Calculated properties

hexagonal GaN, W interstitial (W_i), charge +1, spin 1/2, about Cs symmetry, nucleus: Ga with 2 N at 1.87 to 1.89 Å and 1 W at 2.34 Å, 2.34 Å from the atom with the most spin, mean of 2 alike by PBEsol on HSE06 geometries (remark: the isotropic part lacks core polarization) → Fermi contact term for ⁶⁹Ga 110 MHz, ⁶⁹Ga anisotropic hyperfine parameter b (A∥ = a + 2b) 14.1 MHz